| Formula | System | Functional | Remark | Result |
|---|---|---|---|---|
| a free-standing (011) film of 8 cation layers cut from monoclinic (P21/c) Hf0.5Zr0.5O2 | Hf and Zr in alternate planes, with 1 × (3 O replaced by 2 N) on each face per 38 Å² cell | one-shot HSE06 on r2SCAN+rVV10 orbitals and geometries | not checked against measurements | surface energy γ (mean of both faces, relative to the crystal and free NH3 and H2O at 0 K) 3.41 J/m²; total energy referenced to the monoclinic (P21/c) bulk crystal and isolated NH₃ and H₂O at T = 0 K 1001.4 meV per cation; ΔE per 3 O → 2 N substitution (vs. bare film, NH₃ in, H₂O out, negative if favorable) 4.382 eV; ionisation energy change ΔIE from the bare film (bulk band-edge reference, two-face average) -0.97 eV |
| substrate-free ultrathin HfO₂ film (polar orthorhombic Pmn21 parent phase, (010) orientation, 6 cation layers) | indexing cell 3.4 Å × 5.1 Å × 3.8 Å, H₂O uptake of 1 per 26 Å² per side | r2SCAN+rVV10 | this method missed its lab check | surface energy γ (mean of both faces, relative to the crystal and free H2O at 0 K) 0.55 J/m²; average adsorption energy E_ads per H₂O molecule, referenced to the clean slab (negative if favourable) -1.226 eV |